{"compound": "W₂As₃", "space_group": "C2/m", "method": "DFT-r2SCAN", "wavelength (dip in reflectance) [nm]": 420, "reflectance (dip in reflectance) [%]": 43}
{"compound": "La4Au3Sb8", "space_group": "P-4m2", "method": "r²SCAN+rVV10", "wavelength (dip in reflectance) [nm]": 740, "reflectance (dip in reflectance) [%]": 44}
{"compound": "Hf₃Al₃N", "space_group": "Fd3̄m", "method": "DFT-r2SCAN", "wavelength (dip in reflectance) [nm]": 610, "reflectance (dip in reflectance) [%]": 45}
{"compound": "Ti₃IrO", "space_group": "Cmcm", "method": "DFT-r2SCAN", "wavelength (dip in reflectance) [nm]": 440, "reflectance (dip in reflectance) [%]": 47}
{"compound": "Sr₂NiIrAl₄", "space_group": "Amm2", "method": "DFT-r2SCAN", "wavelength (dip in reflectance) [nm]": 440, "reflectance (dip in reflectance) [%]": 37}
{"compound": "YPd₂Bi", "space_group": "Fm3̄m", "method": "DFT-r2SCAN", "wavelength (dip in reflectance) [nm]": 420, "reflectance (dip in reflectance) [%]": 31}
{"compound": "ordered SrMg₀.₂Zn₀.₈", "space_group": "P4/mmm", "method": "DFT-r2SCAN", "wavelength (dip in reflectance) [nm]": 650, "reflectance (dip in reflectance) [%]": 58}
{"compound": "PtAu₂Ga₆", "space_group": "Immm", "method": "DFT-r2SCAN", "wavelength (dip in reflectance) [nm]": 520, "reflectance (dip in reflectance) [%]": 50}
{"compound": "Sc6Ir5In", "space_group": "Immm", "method": "DFT-r2SCAN", "wavelength (dip in reflectance) [nm]": 450, "reflectance (dip in reflectance) [%]": 30}
{"compound": "Mg₆Ga₅", "space_group": "C2/m", "method": "DFT-r2SCAN", "wavelength (dip in reflectance) [nm]": 630, "reflectance (dip in reflectance) [%]": 77}
{"compound": "TaVSi", "space_group": "P6̄2m", "method": "DFT-r2SCAN", "wavelength (dip in reflectance) [nm]": 390, "reflectance (dip in reflectance) [%]": 47}
{"compound": "cubic ReO₃", "method": "DFT-r2SCAN", "wavelength (dip in reflectance) [nm]": 500, "reflectance (dip in reflectance) [%]": 0.0}
{"compound": "La2Pd4CuGe3", "space_group": "P-4m2", "method": "DFT-r2SCAN", "wavelength (dip in reflectance) [nm]": 550, "reflectance (dip in reflectance) [%]": 45}
{"compound": "La₅YN₅", "space_group": "C2/m", "method": "DFT-r2SCAN", "wavelength (dip in reflectance) [nm]": 690, "reflectance (dip in reflectance) [%]": 16}
{"compound": "Ba₂In₃Sn", "space_group": "Pmm2", "method": "DFT-r2SCAN", "wavelength (dip in reflectance) [nm]": 520, "reflectance (dip in reflectance) [%]": 39}
{"compound": "Hf", "space_group": "Im-3m", "method": "DFT-r2SCAN", "wavelength (dip in reflectance) [nm]": 480, "reflectance (dip in reflectance) [%]": 30}